With r2SCAN meta-GGA, we obtain for an O atom (bonded to 2 Ga and 1 Zn; 2.92 Å from the defect) at an O vacancy (charge 0; the missing O was bonded to 2 In and 1 Ga; nearest metals In at 2.4 Å, In at 2.5 Å, Ga at 3.1 Å, Ga at 3.4 Å and In at 3.5 Å) in amorphous InGaZnO4 of low density (5.24 g/cm³) (remark: such values missed their lab check; a learned potential made the glass) an oxygen-17 quadrupolar coupling C_Q of 4.46 MHz and an EFG asymmetry parameter η of 0.45.